Crystal; Space group; Theory; Enthalpy of formation [eV atom⁻¹]
BiAg3Te4; R3m; r2SCAN+rVV10; -0.04